Simulation summary

Compound & Space group & System & Theory & Surface energy [J/m2] \\
\hline
($\bar{1}$ 1 2) ordered GeSe$_{0.25}$S$_{0.75}$ surface & P$\bar{1}$ & - & DFT-r2SCAN & 0.21 \\
(21$\bar{3}$1) Zn$_{2}$Ni$_{3}$Ca surface & P6/mmm & spin-unpolarized & DFT-r2SCAN & 1.54 \\